DFT results

According to r²SCAN, Ni segregant at the N-terminated Cu(111)/TiN(111) coincidence interface (optimal segregation site, A = 0.66 nm² per solute, coincidence lattice of 4:3 surface meshes, azimuthal rotation 30°, TiN strained by -2.4% and -2.4%) (remark: an idealized interface, with no sites tried inside the TiN) has a shortest Ni-N distance from the solute of 2.02 Å, a shortest Ni-Cu distance from the solute of 2.51 Å, a shortest Ni-Ti distance from the solute of 2.67 Å, a Bader charge of the Ni solute of 0.30 e, a Hirshfeld magnetic moment of the Ni solute of 0.23 μB and a Voronoi volume of the Ni solute of 10.6 Å³.